First-principles data

| Crystal | Space group | System | Functional | Remark | Result |
|---|---|---|---|---|---|
| CaRhBi2 | P4/nmm | Cd substituting for Bi (8-fold site), 1 in 16 | DFT-HSE06 | - | DOS within ~0.4 eV of EF 0.467 states/eV per atom |
| CoGa5 | I4/mcm | - | DFT (LDA) | - | DOS within ~0.4 eV of EF 0.361 states/eV per atom |
| SrFeB | P4/nmm | point defect Ca_Sr, 1 in 8 | DFT-HSE06 | - | DOS within ~0.4 eV of EF 0.386 states/eV per atom; spin polarisation of the electronic states near the Fermi level -2.80 %; cell spin magnetic moment 11.15 Bohr magnetons; maximum local spin moment 1.549 Bohr magnetons |
| NbW6Mo | P4/mmm | neutral point defect V_Mo, 32-atom cell | DFT-r2SCAN | - | DOS within ~0.4 eV of EF 0.483 states/eV per atom |
| L12 PdCu3 | Pm-3m | Mg substituting for Pd, 1 in 8 | WC | doubtful | DOS within ~0.4 eV of EF 0.297 states/eV per atom |
| face-centered cubic Pt | - | - | DFT-PBEsol | - | DOS within ~0.4 eV of EF 1.508 states/eV per atom |
| UIrSi3 | I4mm | point defect Pt_Ir, 1 in 5 | rVV10 | - | DOS within ~0.4 eV of EF 1.004 states/eV per atom; spin polarisation of the electronic states near the Fermi level 61.95 %; cell spin magnetic moment 12.21 Bohr magnetons; maximum local spin moment 2.179 Bohr magnetons |
| Pt3Si | Pnma | Co substituting for Pt (site 2 of 2), 1 in 24 | r2SCAN+rVV10 | - | DOS within ~0.4 eV of EF 0.320 states/eV per atom; spin polarisation of the electronic states near the Fermi level -6.63 %; cell spin magnetic moment 1.702 Bohr magnetons; maximum local spin moment 1.831 Bohr magnetons |
| Mg5Y3 | Cmmm | neutral Mg vacancy (site 1 of 3), 32-atom cell | BEEF-vdW | - | DOS within ~0.4 eV of EF 0.919 states/eV per atom |
| Zr3CuAl3Si2 | P31m | neutral Si-on-Al antisite, 54-atom cell | WC | - | DOS within ~0.4 eV of EF 0.405 states/eV per atom |
| VAgGa | P4/nmm | - | DFT-PBEsol | - | DOS within ~0.4 eV of EF 0.479 states/eV per atom |
| A15 Nb3Pt | Pm-3n | Ca substituting for Pt, 1 in 8 | DFT-HSE06 | - | DOS within ~0.4 eV of EF 0.756 states/eV per atom |
| In5AlN5As | P1 | point defect Zn_In (site 3 of 5), 1 in 10 | DFT (LDA) | - | DOS within ~0.4 eV of EF 0.054 states/eV per atom |
| Sr2CaAl9 | R-3m | - | DFT-r2SCAN | - | DOS within ~0.4 eV of EF 0.376 states/eV per atom |
| Ti4C2AsP | P-6m2 | neutral point defect Ti_i, 32-atom cell | DFT-r2SCAN | - | DOS within ~0.4 eV of EF 0.407 states/eV per atom |
| Pd2NiIn3 | P4/mmm | - | DFT-HSE06 | - | DOS within ~0.4 eV of EF 0.281 states/eV per atom |
| Ta3Nb3As2P4 | Imm2 | - | DFT-PBEsol | - | DOS within ~0.4 eV of EF 0.210 states/eV per atom |
| Ti2Co3Ni | R-3m | point defect Zr_Ti, 1 in 8 | DFT-PBEsol | - | DOS within ~0.4 eV of EF 1.335 states/eV per atom; spin polarisation of the electronic states near the Fermi level -13.69 %; cell spin magnetic moment 5.028 Bohr magnetons; maximum local spin moment 0.498 Bohr magnetons |
| SrLaCoH6 | F-43m | neutral point defect V_La, 36-atom cell | DFT-PBEsol | - | DOS within ~0.4 eV of EF 0.303 states/eV per atom; maximum local spin moment 0.000 Bohr magnetons |
| Ba2Rh5Ge4 | Fmmm | neutral point defect Ba_i, 33-atom cell | DFT (LDA) | - | DOS within ~0.4 eV of EF 0.396 states/eV per atom |
| Hf5Si3 | P6_3/mcm | point defect Ru_Si, 1 in 12 | DFT-HSE06 | - | DOS within ~0.4 eV of EF 0.430 states/eV per atom |
| InB2P2As | P3m1 | point defect Se_As, 1 in 4 | r2SCAN+SOC | - | DOS within ~0.4 eV of EF 0.179 states/eV per atom |
| Cu2GeS3 | Imm2 | point defect B_Ge, 1 in 5 | r2SCAN+SOC | - | DOS within ~0.4 eV of EF 0.225 states/eV per atom |
| Pd8InGa2 | Immm | - | DFT-PBEsol | - | DOS within ~0.4 eV of EF 0.431 states/eV per atom |